Simulation summary

* EuScF5 [Immm]: DFT-r2SCAN formation energy -4.14 eV/atom